Computed values

According to r2SCAN, the (10-11) surface plane of rhodium boride (Rh5B4) [P63/mmc] (terminated by Rh over Rh (out of RhB), B, B, B (out of RhB), Rh, B and Rh) has a vertical relaxation of surface rhodium (negative towards the centre of the slab) of -0.12 Å.
At the r2SCAN level, the (001) surface plane of orthorhombic Pd2Sn (terminated by Pd over Sn) shows a vertical relaxation of surface palladium (negative towards the centre of the slab) of -0.21 Å.
According to r2SCAN, the (10-10) surface plane of wurtzite MnSe (terminated by MnSe over MnSe) has a vertical relaxation of surface manganese (negative towards the centre of the slab) of -0.81 Å and a vertical relaxation of surface selenium (negative towards the centre of the slab) of 0.15 Å.
At the r²SCAN+rVV10 level, the (10-11) surface of CsEuS2 [R-3m] (ending in half a plane of Cs over S) shows a vertical relaxation of surface cesium (negative towards the centre of the slab) of 0.21 Å.